DFT results

| formula | system | theory | remark | closest nonbonded contact between adsorbate Ru and surface O [angstrom] | largest Ru-O bond length change upon adsorption [angstrom] |
|---|---|---|---|---|---|
| RuO4 on amorphous SiO2 with 4.1 OH/nm² | intact molecule, surface coverage 0.69 nm^-2 | r²SCAN+rVV10 | one small patch, and a learned potential made the glass; the surface is metastable, as it has a lower form | 3.25 | 0.010 |